First-principles data

Compound  Space group  Case  Theory  Remark  γ$_{surf}$ [J/m^2]
tetragonal FeGa$_{2}$Al (212) surface  P$\bar{4}$2$_{1}$m, no. 113  spin polarization neglected  r2SCAN  may be polar  1.68